- MgCd3Se4 (Amm2), +3% uniaxial strain along [100]: GGA-PBE distance from Cd to its farthest first-shell neighbor 2.699 Å, average lateral strain -1.055 %
- Ni4Cd3Si3 (Pm), +2.4% biaxial strain in the (100) plane: GGA-PBEsol distance from Cd to its farthest first-shell neighbor 3.143 Å, strain perpendicular to the (100) plane -2.228 %
- monoclinic cadmium manganese sulfide CdMnS₂ (Cm, No. 8), +2.4% uniaxial strain along [100]: GGA-PBEsol distance from Cd to its farthest first-shell neighbor 2.545 Å, average lateral strain -0.904 %
- monoclinic cadmium gallium tin oxide Cd₃Ga₂SnO₈ (Cm, No. 8), -2% biaxial strain in the (100) plane: GGA-PBE distance from Cd to its farthest first-shell neighbor 2.863 Å, strain perpendicular to the (100) plane 1.850 %
- orthorhombic Ag₂CdTl intermetallic (Pmm2, No. 25), -2% uniaxial strain along [100]: GGA-PBE distance from Cd to its farthest first-shell neighbor 3.331 Å, average lateral strain 0.556 %
- monoclinic Cd₂Sn₂S₃Se (Cm, No. 8), at 6 GPa: GGA-PBEsol distance from Cd to its farthest first-shell neighbor 2.746 Å, (V − V0)/V0 -7.540 %
- CdZnSSe (Pmm2), +2.25% biaxial strain in the (100) plane: GGA-PBEsol distance from Cd to its farthest first-shell neighbor 2.632 Å, strain perpendicular to the (100) plane -1.864 %
- Y2CdZrO6 (P21/c), +1.5% uniaxial strain along [100]: GGA-PBE distance from Cd to its farthest first-shell neighbor 2.224 Å, average lateral strain -0.357 %
- monoclinic magnesium cadmium zinc sulfide MgCdZn₂S₄ (Pm, No. 6), -1.5% biaxial strain in the (001) plane: GGA-PBE distance from Cd to its farthest first-shell neighbor 2.549 Å, strain perpendicular to the (001) plane 1.279 %
- orthorhombic Mg₂Cd₂S₃Se (Cmmm, No. 65): GGA-PBE distance from Cd to its farthest first-shell neighbor 2.756 Å
- Mg2Cd2SeTe3 (Amm2), +2% uniaxial strain along [001]: GGA-PBE distance from Cd to its farthest first-shell neighbor 2.861 Å, average lateral strain -0.766 %
- Cd2HgF6 (Immm): LDA distance from Cd to its farthest first-shell neighbor 2.308 Å
- CdZn3Te4 (Cm), -1.5% biaxial strain in the (001) plane: GGA-PBEsol distance from Cd to its farthest first-shell neighbor 2.779 Å, strain perpendicular to the (001) plane 1.515 %
- monoclinic cadmium zinc tungsten oxide CdZnW₂O₈ (P2, No. 3), +1% uniaxial strain along [010]: GGA-PBEsol distance from Cd to its farthest first-shell neighbor 2.347 Å, average lateral strain -0.292 %
- monoclinic magnesium cadmium oxide Mg₅CdO₆ (C2/m, No. 12), -0.75% biaxial strain in the (001) plane: GGA-PBEsol distance from Cd to its farthest first-shell neighbor 2.280 Å, strain perpendicular to the (001) plane 0.388 %
- monoclinic MgCdZn₂Si₂O₈ (C2, No. 5), -1.5% biaxial strain in the (010) plane: r²SCAN distance from Cd to its farthest first-shell neighbor 2.145 Å
- orthorhombic Cd₂Hg₂Cl₃I₅ (Pmm2, No. 25): PBE+D3(BJ) distance from Cd to its farthest first-shell neighbor 2.812 Å
- orthorhombic Cd₂Mg₂S₃Te (Pmmm, No. 47), at 2 GPa: r²SCAN distance from Cd to its farthest first-shell neighbor 2.872 Å, (V − V0)/V0 -2.579 %
- CdPTe3 (C2/m), -1.5% uniaxial strain along [100]: PBE+D3(BJ) distance from Cd to its farthest first-shell neighbor 3.006 Å
- monoclinic CdZn₂SSe₂ (Cm, No. 8), -0.5% uniaxial strain along [100]: GGA-PBE distance from Cd to its farthest first-shell neighbor 2.663 Å, average lateral strain 0.135 %
- monoclinic magnesium cadmium zinc oxide MgCd₂Zn₃O₆ (Cm, No. 8), -3% uniaxial strain along [001]: GGA-PBEsol distance from Cd to its farthest first-shell neighbor 2.186 Å, average lateral strain 1.204 %
- monoclinic magnesium cadmium tin oxide MgCdSn₂O₄ (Pm, No. 6), at 8 GPa: PBE+D3(BJ) distance from Cd to its farthest first-shell neighbor 2.356 Å, (V − V0)/V0 -11.68 %
- monoclinic cadmium indium tin antimonide CdIn₂SnSb₄ (Cm, No. 8), -0.75% biaxial strain in the (001) plane: GGA-PBEsol distance from Cd to its farthest first-shell neighbor 2.841 Å, strain perpendicular to the (001) plane 0.708 %
- orthorhombic cadmium tin oxide CdSn₃O₄ (Pmm2, No. 25): r2SCAN+D3(BJ) distance from Cd to its farthest first-shell neighbor 2.339 Å